Calculated properties

Calculations on Zn at the In position (Zn_In) in zinc-blende indium monophosphide (F-43m, #216) (under the most favourable growth conditions for the dopant, Δμ_Zn = -0.17 eV and Δμ_In = -0.33 eV relative to the elemental phases) with r²SCAN+rVV10 with HSE06 band edges (remark: not checked against measurements) yield a formation energy with Fermi level at valence band top (charge -1) of 1.01 eV and a formation energy with Fermi level in mid gap of 0.30 eV.